First-principles data

Task: estimate the r2SCAN+rVV10 result for substitutional La_Hf defect at the (010) 180° domain wall of Pca2_1 HfO2 (sign-flipped tetragonal distortion, zero polar-layer shift, Pbca-like at the wall, q = -1, defect at x = 0, y = 0, z = 0 of the nonpolar parent cell, areal density 1/(106 Å²) on the wall).
Answer: shortest bond length of La at its most favorable position at the domain wall 2.23 angstrom, Bader charge on La at the lowest-energy domain-wall site 2.14 e, shortest bond distance around La in the more stable domain 2.22 angstrom and net Bader charge of La in the lower-energy domain 2.14 e

Q: What does r2SCAN+rVV10 give for La in place of Hf at the 180° domain wall on (010) in polar orthorhombic (Pca21) Hf0.5Zr0.5O2 (with the tetragonal pattern kept and the polar layers in register, cations ordered in planes that alternate along c, at +1% biaxial strain across the polar axis, charge -1, defect at (0, 0, 0) of the non-polar parent's cell, one defect per 53 Å² of wall)?
A: The shortest bond length of La at its most favorable position at the domain wall is 2.25 angstrom, the Bader charge on La at the lowest-energy domain-wall site is 2.15 e, the shortest bond distance around La in the more stable domain is 2.24 angstrom and the net Bader charge of La in the lower-energy domain is 2.15 e.